Computed values

ZrGa2-type TiAl2, Ru_Al defect (site 1 of 3), 1 of 24 replaced by MACE-MPA-0 (machine-learned potential) -> substitutional energy -0.32 eV
HfFe5B2 in Immm, Cl_B defect, 25% Cl doping by PBEsol+DMFT -> largest persistent d-electron local moment in the paramagnet 1.927 μB, highest instantaneous on-site magnetic moment of the d electrons 2.387 μB
Hf2Nb2Zn in I4/mmm, (110) surface, 4.7 Å film by r2SCAN -> average distance from each atom to its closest neighbor 2.722 Å, extent of the slab's atomic coordinates along the surface normal 2.416 Å, min. internuclear distance 2.603 Å
ZrPd2Cu in Pmmn, Ta_Zr defect, 1 of 8 replaced by HISS -> DOS near EF (about ±0.4 eV) 0.311 states/eV per atom